Formula	Case	Theory	Remark	Scatter (1σ) of the core-level O 1s binding-energy shift (over 8 sites) [eV]
a-InGaO (In:Ga = 2:1)	hydroxyl's O at an O vacancy holding two H (charge +2)	HSE06 ΔSCF on r2SCAN geometries	a learned potential made the glass; some sites include a lasting rearrangement of the glass	0.40